Calculations on the reaction Y-O + HCl → Y-Cl + H-O of one molecule with one Y-O bond in glassy Y2O3 (at one 2.27 Å bond picked for a low product, with the attacked Y bonded to 7 O, and the leaving O to 4 Y at angles of 93°, 123° and 133° to the bond, in the product) with r2SCAN+rVV10 (remark: a learned potential made the glass; other bonds change too; the molecule falls apart with no barrier; the attacked bond doesn't fully break) yield a QTAIM charge of the attacked Y center of 2.20 e, a net Bader charge on the departing O of -1.41 e, a Bader charge of the molecule-derived Cl of -0.79 e and a net Bader charge on the transferring H of 0.60 e.